First-principles data

According to transition-state theory on r²SCAN+rVV10, the reaction Ge-Se + H2S → Ge-SH + H-Se of one molecule with one Ge-Se bond in amorphous GeSe2 (at one 2.39 Å bond picked as typical, with the attacked Ge bonded to 4 Se, and the leaving Se to 1 Se and 1 Ge at an angle of 102° to the bond) (remark: not checked against measurements; a learned potential made the glass; may be several orders of magnitude too high; the highest of 3 saddles; no tunnelling or back reaction) has a decadic logarithm of the rate coefficient in s⁻¹ for a molecule in the site neighbouring the bond at 25 °C of 2.4.
According to RPBE + harmonic transition-state theory on rescaled rev-vdW-DF2 geometries and vibrations, inward diffusive transport of H at the mixed Si–Ti termination of TiSi(210) (axes b < c < a, the most weakly bound atom of an adsorbed layer of 10.3 H atoms/nm² (10 per cell), with the others left on the surface, from its most stable site up to 2.15 Å deep to that 2.15 to 4.3 Å deep, no tunneling) (remark: not checked against measurements; the saddle leads to a state with another adatom moved) has a log10 k (k in s⁻¹) at 200 °C of 4.1, a log10 k (k in s⁻¹) at 300 °C of 5.7 and a log10 k (k in s⁻¹) at 400 °C of 6.8.
At the RPBE + harmonic transition-state theory on rescaled rev-vdW-DF2 geometries and vibrations level, inward migration of B at the (111) surface of ferromagnetic Ni (B at 2.1 at./nm², from its strongest binding site on the surface to its strongest within 2.15 Å below it) (remark: not checked against measurements) shows a log10 k (k in s⁻¹) at 200 °C of 4.4, a log10 k (k in s⁻¹) at 300 °C of 5.9 and a log10 k (k in s⁻¹) at 400 °C of 7.0.
At the RPBE + harmonic transition-state theory on rescaled rev-vdW-DF2 geometries and vibrations level, near-surface N migration away from the bulk at Al-terminated θ-CuAl2(001) (N coverage 9.6 nm⁻² (7 per cell), least strongly bound atom, lowest-energy site at depth 2.15–5 Å → lowest-energy subsurface site at depth ≤ 2.15 Å, others stay on the surface) (remark: not checked against measurements; the layer reconstructs the surface, and other reconstructions may be lower; a whole plane shifted sideways, so it may depend on the slab's size; metastable, as a structure with another adatom moved lies lower; a lower minimum on the inner side makes the barrier from there higher; the saddle leads to a state with another adatom moved) shows a log10 k (k in s⁻¹) at 200 °C of 1.7, a log10 k (k in s⁻¹) at 300 °C of 3.7 and a log10 k (k in s⁻¹) at 400 °C of 5.1.
According to transition-state theory on r²SCAN+rVV10, the reaction Si-CH3 + H2S → Si-SH + CH4 of one molecule with one Si-CH3 bond in hydrogenated amorphous silicon carbide (SiC:H) with 42% H (modelled as Si40C44H60) (at one 1.86 Å bond picked as typical, with the attacked Si bonded to 4 C, and the leaving C to 3 H and 1 Si at angles of 107°, 113° and 114° to the bond) (remark: not checked against measurements; the glass is a bond-switching model; may be several orders of magnitude too high; the highest of 2 saddles; no tunnelling or back reaction) has a decadic logarithm of the rate coefficient in s⁻¹ for a molecule in the site neighbouring the bond at 25 °C of -31.8 and a log10 of the reaction rate per bond in s⁻¹ at 25 °C, in equilibrium with the gas at 1 bar of -40.8.
At the r²SCAN+rVV10 + harmonic transition-state theory on rescaled rev-vdW-DF2 geometries and vibrations level, O migration (inward) at NiAl(100) (Al termination) (O at 1.5 at./nm², from its strongest binding site on the surface to its strongest within 2.15 Å below it) (remark: not checked against measurements; run without spin, though it may be magnetic) shows a log10 k (k in s⁻¹) at 200 °C of -24.9, a log10 k (k in s⁻¹) at 300 °C of -18.3 and a log10 k (k in s⁻¹) at 400 °C of -13.7.
According to transition-state theory on r²SCAN+rVV10, the reaction Si-C + CH3OH → Si-OCH3 + H-C of one molecule with one Si-C bond in amorphous SiOCN with 11% H (modelled as Si40O40N18C10H14) (at one 1.86 Å bond picked as typical, with the attacked Si bonded to 2 O, 1 N and 1 C, and the leaving C to 2 H and 2 Si at angles of 109°, 110° and 112° to the bond) (remark: not checked against measurements; the glass is a bond-switching model; may be several orders of magnitude too high; no tunnelling or back reaction) has a decadic logarithm of the rate coefficient in s⁻¹ for a molecule in the site neighbouring the bond at 25 °C of -37.8 and a log10 of the reaction rate per bond in s⁻¹ at 25 °C, in equilibrium with the gas at 1 bar of -37.8.
According to transition-state theory on r²SCAN+rVV10, the reaction Si-O + NH3 → Si-NH2 + H-O of one molecule with one Si-O bond in non-crystalline Y2Si2O7 (at one 1.61 Å bond between the attacked Si (bonded to 4 O) and the leaving O (bonded to 1 Si and 2 Y, at 120° and 130° to the bond), selected for its low transition state) (remark: not checked against measurements; a learned potential made the glass; other bonds change too; may be several orders of magnitude too high; the search is unsure in glasses with a metal; includes the molecule's move from another atom, where it may react more easily; rough, as the saddle's unstable mode wasn't resolved; the attacked bond doesn't fully break; a higher saddle may lie on the way; no tunnelling or back reaction) has a decadic logarithm of the rate coefficient in s⁻¹ for a molecule in the site neighbouring the bond at 25 °C of -11.4.
At the rev-vdW-DF2 + harmonic transition-state theory level, outward diffusion of N at the Cu(110) surface (1.8 N atoms/nm², from its most stable site up to 2.15 Å deep to that on the surface) (remark: this method missed its lab check; a host atom moved far off its site) shows a log10 k (k in s⁻¹) at 200 °C of 12.6, a log10 k (k in s⁻¹) at 300 °C of 12.6 and a log10 k (k in s⁻¹) at 400 °C of 12.7.
At the transition-state theory on r²SCAN+rVV10 level, the reaction Si-CH3 + H2S → Si-SH + CH4 of one molecule with one Si-CH3 bond in porous organosilicate glass (SiCOH) with two methyl groups to three Si (modelled as Si27C18O45H54) (at one 1.84 Å bond picked as typical, with the attacked Si bonded to 3 O and 1 C, and the leaving C to 3 H and 1 Si at angles of 110°, 111° and 111° to the bond) (remark: not checked against measurements; the glass is a bond-switching model; may be several orders of magnitude too high; no tunnelling or back reaction) shows a decadic logarithm of the rate coefficient in s⁻¹ for a molecule in the site neighbouring the bond at 25 °C of -31.2 and a log10 of the reaction rate per bond in s⁻¹ at 25 °C, in equilibrium with the gas at 1 bar of -32.6.
At the r²SCAN+rVV10 + harmonic transition-state theory on rescaled rev-vdW-DF2 geometries and vibrations level, inward diffusion of N at the Rh(100) surface (the most weakly bound atom of an adsorbed layer of 10.4 N atoms/nm² (6 per cell), with the others left on the surface, from its most stable site up to 2.15 Å deep to that 2.15 to 4.3 Å deep) (remark: not checked against measurements; a whole plane shifted sideways, so it may depend on the slab's size; metastable, as a structure with one of the layer's atoms under the surface lies lower) shows a log10 k (k in s⁻¹) at 200 °C of 4.2, a log10 k (k in s⁻¹) at 300 °C of 5.8 and a log10 k (k in s⁻¹) at 400 °C of 6.9.
At the r²SCAN+rVV10 + harmonic transition-state theory on rescaled rev-vdW-DF2 geometries and vibrations level, H out-diffusion at the Al/Ru-terminated RuAl(110) surface (H coverage 1.3 atoms/nm², from the most stable site at 2.15–4.3 Å depth to the most stable subsurface site up to 2.15 Å deep, tunneling neglected) (remark: not checked against measurements; the slab may have a lower magnetic state) shows a log10 k (k in s⁻¹) at 200 °C of 11.3, a log10 k (k in s⁻¹) at 300 °C of 11.7 and a log10 k (k in s⁻¹) at 400 °C of 11.9.